Computed values

* TaCr2 on Si(001): DFT-r2SCAN interface energy E$_{int}$ 0.93 J m⁻²
* TiC/GaN(000-1): DFT-r2SCAN interface energy E$_{int}$ -0.26 J m⁻²
* Ca$_{3}$GeO(001) [Imma]/ScAuSn(110) [F-43m] heterojunction: r2SCAN+rVV10 with HSE06 band edges ΔE$_{v}$ (film relative to the substrate) 0.41 eV, ΔE$_{c}$ (film relative to the substrate) 0.86 eV
* Fe(110) on Sr-ended SrSnO3(010) (orthorhombic perovskite structure): r2SCAN+rVV10 (remark: this method failed a lab check: a work of adhesion's change between two substrates) reversible work per unit area to separate the interface into two free surfaces 1.24 J m⁻², adhesion energy W$_{ad}$ (capped at twice the metal's surface energy) 1.24 J m⁻², contact angle 124 degrees
* Ta3Tc on amorphous Al2O3: DFT-r2SCAN (remark: a learned potential made the glass) workfunction of the detached gate metal 4.016 eV, W$_{sep}$ (unrelaxed) 3.032 J m⁻²
* ZnO(11-20) [P6$_{3}$mc]/Ag$_{2}$ZnSnS$_{4}$(001) [I-42m] heterojunction: r2SCAN+rVV10 with HSE06 band edges ΔE$_{v}$ (film relative to the substrate) -0.81 eV, ΔE$_{c}$ (film relative to the substrate) 0.39 eV
* Im-3m Mo(110) on F-43m BAs(110): r2SCAN+rVV10 with HSE06 band edges (remark: this method failed a lab check: a barrier's change between two metals on one substrate) φ$_{Bn}$ 1.15 eV, φ$_{Bp}$ 0.61 eV
* a-SiO$_{2}$/largely crystalline HfO$_{2}$ with a layer of CeO_x at an areal cation density of 10.9×10¹⁴/cm²: r2SCAN with HSE06's opening (remark: a learned potential made the glass; this method failed its lab check) computed slab bandgap 2.596 eV
* interface between a-Hf$_{0.7}$Y$_{0.3}$O$_{1.35}$N$_{0.34}$ and GaN: dielectric-dependent PBE0 (remark: a learned potential made the glass) computed electronic band gap of the insulating layer 4.645 eV
* Hf(0001) on Mo-ended Mo3Si(110) (A15 structure): r2SCAN+rVV10 interlayer distance at the interface 1.70 Å
* CaZrO$_{3}$(001)/NiAl(110) interface: r2SCAN+rVV10 with HSE06 band edges φ$_{Bn}$ 1.67 eV
* film of Nb$_{2}$Se(001) [C2/m] on NaTmS$_{2}$(10-14) [R-3m]: r2SCAN+rVV10 shortest nearest-neighbour distance across the interface 2.67 Å, interface dipole potential 0.04 eV
* Gd on AlGaN2(0001): DFT-r2SCAN interface energy E$_{int}$ -1.87 J m⁻²
* film of Ti$_{5}$Al$_{2}$C$_{3}$(0001) [R-3m] on YbIn(111) [Pm-3m]: r2SCAN+rVV10 work per unit area to separate the interface into two free surfaces 2.89 J m⁻², shortest nearest-neighbour distance across the interface 2.95 Å, ΔΦ (film relative to the substrate) 0.55 eV
* interstitial H at the type-B NiSi$_{2}$(111)/Si(111) interface, sheet concentration of 1.95×10¹⁴ atoms/cm²: DFT-HSE06 (remark: another sort of site lies lower; an idealized interface; the same calculation in r2SCAN failed its lab check) energy of segregation from the silicon interior to the interface -1.38 eV, segregation energy from bulk NiSi$_{2}$ -1.44 eV, transfer energy from bulk Si to bulk NiSi$_{2}$ 0.06 eV, change in n-type Schottky barrier height (doped − undoped) -0.19 eV
* film of Tl$_{2}$BeF$_{4}$(001) [Pnma] on CaSnO$_{3}$(001) [Pnma]: r2SCAN+rVV10 work per unit area to separate the interface into two free surfaces 0.82 J m⁻², shortest nearest-neighbour distance across the interface 2.21 Å, interface dipole potential -0.82 eV
* AlInAs$_{2}$(001) [P-4m2] [zincblende (100)]/CdSe(100) [F-43m] heterojunction, coincidence cell 4: r2SCAN+rVV10 with dielectric-dependent hybrid r2SCAN band edges (remark: not checked against measurements) ΔE$_{v}$ (film relative to the substrate) 0.54 eV, ΔE$_{c}$ (film relative to the substrate) 0.38 eV
* W3La on amorphous ZrO2: DFT-r2SCAN (remark: a learned potential made the glass) workfunction of the detached gate metal 2.719 eV, W$_{sep}$ (unrelaxed) 2.718 J m⁻²
* (010)-oriented NiSi contact on (001)-oriented silicon, with carbon substituted for silicon at the interface, sheet concentration of 1.69×10¹⁴ atoms/cm²: DFT-r2SCAN (remark: another sort of site lies lower; an idealized interface; this method failed its lab check) energy of segregation from the silicon interior to the interface -0.84 eV, segregation energy from bulk NiSi -2.59 eV, transfer energy from bulk Si to bulk NiSi 1.76 eV, change in n-type Schottky barrier height (doped − undoped) 0.01 eV
* film of V$_{3}$B$_{4}$(110) [Immm] on Sc$_{2}$Si$_{2}$O$_{7}$(010) [C2/m]: r2SCAN+rVV10 with HSE06 band edges (remark: this method failed a lab check: a barrier's change between two metals on one substrate) φ$_{Bn}$ 2.12 eV, φ$_{Bp}$ 4.26 eV
* CuAlTe$_{2}$(110) [I-42d]/InAs(110) [F-43m] heterojunction: r2SCAN+rVV10 (remark: this method missed its lab check) ΔE$_{c}$ (film relative to the substrate) 1.83 eV
* substitutional Ga at the SiO$_{2}$/Si(001) interface, Si site, rough interface model, sheet concentration of 1.69×10¹⁴ atoms/cm²: DFT-HSE06 (remark: includes band bending; an idealized interface; this method failed its lab check) electron potential energy step due to the dopant, SiO$_{2}$ side minus Si side 0.18 eV
* Al$_{0.5}$Ga$_{0.5}$As/GaAs(001) heterostructure with an interfacial As atom replaced by Se, sheet concentration of 1.56×10¹⁴ atoms/cm²: DFT-HSE06 segregation energy from bulk GaAs -0.07 eV, segregation energy from bulk Al$_{0.5}$Ga$_{0.5}$As 0.02 eV, dopant energy in bulk Al$_{0.5}$Ga$_{0.5}$As relative to bulk GaAs -0.09 eV
* film of ScAl$_{3}$(100) [Pm-3m] on HfO$_{2}$(111) [P2$_{1}$/c]: r2SCAN+rVV10 (remark: this method failed a lab check: work of separation) work per unit area to separate the interface into two free surfaces 1.40 J m⁻²